First-principles data

r2SCAN meta-GGA predicts that TiSi2 on β-Ga2O3(010) has a specific interfacial energy of 0.78 J/m2.
r2SCAN meta-GGA gives ScIr2 on Si(110) a specific interfacial energy of -0.63 J/m2.
r2SCAN meta-GGA gives Cu/Re a γ_int of 1.155 J/m2 and a work of separation W_sep of 3.167 J/m2.
r2SCAN meta-GGA predicts that a Bi contact on diamond(001) has a specific interfacial energy of 4.64 J/m2.
r2SCAN meta-GGA predicts that V3Si on AlGaAs2(001) has a specific interfacial energy of 0.63 J/m2.
r2SCAN meta-GGA predicts that a Ti₂In₅ contact on 4H-SiC(0001̄) has a specific interfacial energy of 1.48 J/m2.
r2SCAN meta-GGA predicts that a Nb₆C₅ contact on BeTe(110) has a specific interfacial energy of 1.47 J/m2.
r2SCAN meta-GGA gives a Ti₂AlC contact on SiGe(001) a specific interfacial energy of 0.08 J/m2.